First-principles data

PBEsol + Landauer transport run on Si substituting for Al at the Σ3 (112)[1-10] symmetric tilt grain boundary in CsCl-type NiAl, 4.98 solute atoms per nm² (remark: the same calculation in r2SCAN missed its lab check on pure metals' clean boundaries; may not be converged) finished: specific resistance added to the clean boundary's = 0.092 fΩ m², specific resistance = 0.373 fΩ m², mean electron reflection probability = 28.1 %, Landauer conductance per area = 0.7543 ×10¹⁵ S/m²
PBEsol + Landauer transport run on Ag at the Σ5 (310)[001] symmetric tilt grain boundary in fcc Rh, replacing Rh, 1.09 solute atoms per nm² (remark: the same calculation in r2SCAN missed its lab check on pure metals' clean boundaries; may not be converged) finished: specific resistance added to the clean boundary's = -0.015 fΩ m², specific resistance = 0.528 fΩ m², mean electron reflection probability = 55.4 %, Landauer conductance per area = 1.049 ×10¹⁵ S/m²
PBEsol + Landauer transport run on N-doped Σ5 (001) twist grain boundary of bcc Mo, interstitial occupancy, solute areal density of 2.01×10¹⁴ cm⁻² (remark: the same calculation in r2SCAN missed its lab check on pure metals' clean boundaries; may not be converged) finished: specific resistance added to the clean boundary's = 0.18 fΩ m², specific resistance = 1.26 fΩ m², mean electron reflection probability = 61.5 %, Landauer conductance per area = 0.4900 ×10¹⁵ S/m²
PBEsol + Landauer transport run on N-doped asymmetric (10 -6 -4 1)/(8 -6 -2 -9) grain boundary (70°) in hcp Ru, putative ground state, 1.99 solutes/nm² (remark: the same calculation in r2SCAN missed its lab check on pure metals' clean boundaries; a lower structure may exist) finished: specific resistance added to the clean boundary's = 0.009 fΩ m², specific resistance = 0.772 fΩ m², mean electron reflection probability (incident from the (10 -6 -4 1) grain) = 51.9 %, mean electron reflection probability (incident from the (8 -6 -2 -9) grain) = 57.7 %, Landauer conductance per area = 0.7100 ×10¹⁵ S/m²
PBEsol + Landauer transport run on C54 TiSi₂ (113) twin boundary with S substituting for Ti, 1.4 solute atoms per nm², with a the shortest axis and c the longest (remark: the same calculation in r2SCAN missed its lab check on pure metals' clean boundaries; may not be converged) finished: specific resistance added to the clean boundary's = 0.51 fΩ m², specific resistance = 2.17 fΩ m², mean electron reflection probability = 56.6 %, Landauer conductance per area = 0.2608 ×10¹⁵ S/m²
r²SCAN + Landauer transport run on F at the Σ5 (210)[001] symmetric tilt grain boundary in fcc Cu, replacing Cu, 3.5 solute atoms per nm² (remark: this method missed its lab check on pure metals' clean boundaries) finished: specific resistance added to the clean boundary's = 0.423 fΩ m², specific resistance = 0.565 fΩ m², mean electron reflection probability = 39.5 %, Landauer conductance per area = 0.6998 ×10¹⁵ S/m²
PBEsol + Landauer transport run on O interstitial at the (110) twin boundary of MnP-type NiSi, 1.47 at/nm² of solute (remark: the same calculation in r2SCAN missed its lab check on pure metals' clean boundaries; may not be converged) finished: specific resistance added to the clean boundary's = 0.5 fΩ m², specific resistance = 1.65 fΩ m², mean electron reflection probability = 50.5 %, Landauer conductance per area = 0.3057 ×10¹⁵ S/m²
r²SCAN + Landauer transport run on Cu on the Ru site at the Σ3 (112)[1-10] symmetric tilt grain boundary of CsCl-type RuAl, 4.59 at/nm² of solute (remark: this method missed its lab check on pure metals' clean boundaries; the solute changed the boundary's structure; may not be converged) finished: specific resistance added to the clean boundary's = 0.739 fΩ m², specific resistance = 1.39 fΩ m², mean electron reflection probability = 65.6 %, Landauer conductance per area = 0.4705 ×10¹⁵ S/m²
PBEsol + Landauer transport run on Al-decorated Σ11 (113)[1-10] STGB of FCC Ir, replacing Ir, 8.16 solute atoms per nm² (remark: the same calculation in r2SCAN missed its lab check on pure metals' clean boundaries; may not be converged) finished: specific resistance added to the clean boundary's = 0.545 fΩ m², specific resistance = 0.823 fΩ m², mean electron reflection probability = 62.8 %, Landauer conductance per area = 0.7626 ×10¹⁵ S/m²
LAK + Landauer transport run on Zn substituting for Cu at the (101)[010] symmetric tilt grain boundary in θ-CuAl2, 1.08 solute atoms per nm² (remark: the same calculation in r2SCAN missed its lab check on pure metals' clean boundaries; a lower structure of the clean boundary exists; the solute hardly binds there; the solute's site lies off the boundary plane; may not be converged) finished: specific resistance added to the clean boundary's = 0.020 fΩ m², specific resistance = 0.697 fΩ m², mean electron reflection probability = 40.0 %, Landauer conductance per area = 0.5739 ×10¹⁵ S/m²
LDA + Landauer transport run on MoSi₂ (C11b structure) with Mo replaced by Mn at the (112)[1-10] STGB, 2.44 at/nm² of solute (remark: the same calculation in r2SCAN missed its lab check on pure metals' clean boundaries; what a magnetic solute adds depends strongly on the functional; the functionals differ on the solute's moment; may not be converged; sensitive to the cell, as the crystal has few channels; its magnetic state is unsure) finished: specific resistance added to the clean boundary's = 6.6 fΩ m², specific resistance = 20.3 fΩ m², mean electron reflection probability = 74.7 %, Landauer conductance per area = 0.03676 ×10¹⁵ S/m²
LAK + Landauer transport run on interstitial F at the Σ11 (113)[1-10] symmetric tilt grain boundary in L12 Al3Sc, 1.81 at/nm² of solute (remark: the same calculation in r2SCAN missed its lab check on pure metals' clean boundaries; may not be converged) finished: specific resistance added to the clean boundary's = -0.27 fΩ m², specific resistance = 1.51 fΩ m², mean electron reflection probability = 46.3 %, Landauer conductance per area = 0.3067 ×10¹⁵ S/m²